When S on the O site paired with Y on the Hf site (S_O–Y_Hf) in baddeleyite-type HfO2 (defect charge +1, O site with CN = 3, host d(O–Hf) = 2.04–2.14 Å) is calculated with r2SCAN (remark: such values missed their lab check), the initial-state O 1s core-level binding-energy shift relative to the perfect crystal (single atom 3.3 Å from the defect center, lower value of the 2 inequivalent sites at that distance) is 0.16 eV, the O 1s BE shift vs. defect-free bulk in the initial-state approximation (single atom 3.3 Å from the defect centre, higher-valued of 2 environments at this distance) is 0.46 eV, the initial-state O 1s core-level binding energy shift relative to the pristine crystal for an atom 3.4 Å from the defect center is 0.12 eV, the initial-state O 1s BE shift vs. the perfect crystal (avg. of 2 atoms, 3.7 Å from defect center) is 0.10 eV, the initial-state O 1s core-level binding energy shift relative to the pristine crystal for an atom 4.6 Å from the defect center is 0.31 eV and the initial-state O 1s core-level binding energy shift relative to the pristine crystal for an atom 4.7 Å from the defect center is 0.53 eV.